Computed values

Q: What does HSE06, on r2SCAN+U's cells give for As2CuSmZn (space group P3m1) (remark: 4f levels left out)?
A: The dE_g/d(ln V) (HSE06) is 2.65 eV and the pressure coefficient of the HSE06 band gap is -31.5 meV per GPa.

Q: What does HSE06, on LAK's cells give for K5P3Si (space group P21/c)?
A: The dE_g/d(ln V) (HSE06) is -4.95 eV and the pressure coefficient of the HSE06 band gap is 223.4 meV per GPa.